First-principles data

crystal  symmetry  functional  result
MnSbSiO₈  No. 20  r2SCAN+rVV10  net moment 0.00 μB/atom
NiGa₄  No. 139  r2SCAN  volume 16.7 Å³/atom
LiVO₂(OH)₂  No. 15  HSE06  calculated least direct gap 4.64 eV
Pt₄Cu₄Al  No. 139  r2SCAN  bulk modulus 203 GPa